DFT results

| crystal | space group | method | magnetic moment [μB/atom] |
|---|---|---|---|
| tetragonal BaHI | P4/nmm | r2SCAN+rVV10 | 0.00 |
| Pt4Ag4Cd | I4/mmm | DFT (PBE) | 0.00 |
| tetragonal LaNiSi | I41md | DFT (r2SCAN) | 0.00 |
| trigonal MnFe2IrSi2 | P-3m1 | DFT (PBE) | 0.00 |